| Crystal | Space group | System | Method | Remark | Total magnetic moment per atom [μ_B/atom] |
|---|---|---|---|---|---|
| Co3Rh2Ru | No. 2 | - | r2SCAN | - | 1.3 |
| AlFe2 | - | film, in (0001) orientation,, ≈10-Å-thick layer, film plane {111} in the underlying cubic frame | r2SCAN | - | 1.6 |
| K2VBr6 | Fm-3m | (111) surface, 11.7 Å film | HSE06 | - | 0.1 |
| AlCo2Mn | - | film, in (110) orientation,, roughly 10 Å in thickness, outermost Al sites occupied by Zn | PBEsol | - | 1.0 |
| Cu2NiO3 | No. 59 | - | HSEsol | not the ground state | 0.7 |
| Al2FeMn | - | film, in (110) orientation,, roughly 8 Å in thickness, outermost Al sites occupied by In | HSE06 | - | 1.5 |
| UHg2 | P6/mmm | (10-10) surface, 17.6 Å film | PBEsol | - | 1.1 |
| MnRuVZn | No. 216 | (110)-oriented surface, 8.3 Å thin film | r2SCAN | doubtful | 0.6 |
| CoFe2NiPt2 | No. 99 | (110)-oriented surface, 3.7 Å thin film | mTASK | - | 1.8 |
| Ni5Pd | No. 164 | - | LDA | - | 0.6 |
| CoRh4 | I4/m | - | r2SCAN | - | 0.7 |
| CrGe3Ti4 | No. 140 | (101)-oriented surface, 11.0 Å thin film | PBEsol | doubtful | 0.0 |